r2SCAN run on HfZr2NbN (P4/mmm) finished: ε1 at 633 nm = -2.7, Im(ε) at 633 nm = 21
r2SCAN+rVV10 shifted to the HSE06 gap run on C14H12CuN6NiO2 (C2/c) finished: long-wavelength limit of the optical refractive index n∞ = 1.75, electronic contribution to the dielectric constant = 3.06, index of refraction at 589 nm = 1.78, Δn (long-wavelength limit) = 0.343, birefringence (λ = 589 nm) = 0.365, constringence = 32
r2SCAN+rVV10 shifted to the HSE06 gap run on Rb3KO2 (C2/m) finished: long-wavelength limit of the optical refractive index n∞ = 1.77, electronic contribution to the dielectric constant = 3.13, index of refraction at 589 nm = 1.84, Δn (long-wavelength limit) = 0.008, birefringence (λ = 589 nm) = 0.010, constringence = 14
HSE06 run on K2LiRhBr6 (P-3m1) finished: calculated VBM–CBM gap = 2.8 eV
r2SCAN+rVV10 run on La4CBi2 (I4/mmm) finished: stiffness coefficient c11 = 114 GPa, stiffness coefficient c12 = 20.9 GPa, stiffness coefficient c13 = 29.6 GPa, stiffness coefficient c33 = 119 GPa, stiffness coefficient c44 = 10.1 GPa, stiffness coefficient c66 = 29.2 GPa
r2SCAN+rVV10 run on CsCdAuSe2 (Cmme) finished: CBM effective mass = 0.37 mₑ
r2SCAN run on PdP3O9 (P-1) finished: magnetization = 0.064 T
r2SCAN run on RhPt4Zn5 (P4/mmm) finished: reflectance at 450 nm = 48 %, reflectance at 550 nm = 57 %, reflectance at 633 nm = 60 %, reflectance at 650 nm = 61 %
r2SCAN+rVV10 run on TlAgTe (Pnma) finished: electron effective mass for density of states calculations = 0.69 mₑ, NC (300 K) = 1.4e+19 cm^-3, energy separation to the next conduction band = 0.00 eV, hole effective mass = 0.62 mₑ, valence-band density-of-states effective mass = 1.2 mₑ, 300 K effective density of valence-band states NV = 3.1e+19 cm^-3
r2SCAN run on HfZrTiAg (P4mm) finished: avg. Bader vol. (Hf) = 21.0 Å3, avg. Bader vol. (Zr) = 20.6 Å3, avg. Bader vol. (Ti) = 14.9 Å3, avg. Bader vol. (Ag) = 22.8 Å3
r2SCAN run on W3Cr2 (P4/mmm) finished: imaginary part of the dielectric constant due to interband transitions at 0.5 eV = 37, imaginary part of the dielectric constant due to interband transitions at 0.75 eV = 51, imaginary part of the dielectric constant due to interband transitions at 1 eV = 72, imaginary part of the dielectric constant due to interband transitions at 1.25 eV = 47, imaginary part of the dielectric constant due to interband transitions at 1.5 eV = 33, imaginary part of the dielectric constant due to interband transitions at 2 eV = 27
r2SCAN run on Sc4Ir3Pt (R-3m) finished: CIELAB lightness L* = 76, a* coordinate in CIELAB color space = 4, color parameter b* = 27, CIE 1976 a,b chroma = 28
r2SCAN+rVV10 run on BiO(IO3) (Pca21) finished: me*[001] = 0.33 mₑ, me*[100] = 0.46 mₑ, electron effective mass along b = 1.1 mₑ
r2SCAN run on MgIrGa5 (P4/mmm) finished: magnesium electric field gradient (Vzz) = -1.76 ×10²¹ V/m², asymmetry parameter of the electric field gradient at Mg = 0.00, magnitude of CQ(Mg) = 8.46 MHz, highest NQR transition frequency for Mg = 2.54 MHz
HSE06 run on Tl3IBr2 (Immm) finished: calculated smallest direct gap = 2.56 eV, calculated energy gap including spin-orbit interaction = 2.27 eV, calculated minimum direct band gap with spin-orbit coupling = 2.27 eV
r2SCAN+rVV10 run on FrKSe5 (Cm) finished: francium electric field gradient (Vzz) = 13.6 ×10²¹ V/m², asymmetry parameter of the electric field gradient at Fr = 0.88, potassium electric field gradient (Vzz) = 1.26 ×10²¹ V/m², asymmetry parameter of the electric field gradient at K = 0.97, magnitude of CQ(K) = 1.84 MHz, highest NQR transition frequency for K = 1.05 MHz
r2SCAN run on LiCaPuO5 (C2/c) finished: CBM effective mass = 6.10 mₑ
r2SCAN+U+rVV10 shifted to the HSE06 gap run on Cs2CrBr2Cl2 (Cmce) finished: direct-transition absorption onset at α = 1 × 10⁴ cm⁻¹ = 3.22 eV, calculated offset of the absorption onset above the band gap = 0.02 eV, direct-transition absorption onset at α = 10 × 10⁴ cm⁻¹ = 3.23 eV, α at 589 nm (direct transitions only) = 0.00 per μm, photovoltaic efficiency limit of a 0.5 μm film from direct optical transitions = 2.7 %
r2SCAN run on BaAgRhF6 (P312) finished: calculated VBM–CBM gap = 2.6 eV
r2SCAN+rVV10 run on C7H3O2N2Cl (P-1) finished: energy above hull (E_hull) = 528 meV atom⁻¹, cohesive energy per atom = 5.14 eV/atom, D_calc = 1.69 g/cm^3
r2SCAN run on Nb4SiC2P (P-6m2) finished: bulk modulus B = 225 GPa
r2SCAN shifted to the HSE06 gap run on MgRh2RuO6 (R3) finished: refractive index perpendicular to the c axis at 589 nm = 2.93, c-axis refractive index at 589 nm = 3.29
r2SCAN+U run on RbSrTiF6 (Imma) finished: site-resolved magnetic moment (Ti) = 0.71 μ_B
r2SCAN run on Ti5Ga2P2 (Cmce) finished: formation enthalpy = -0.9 eV/atom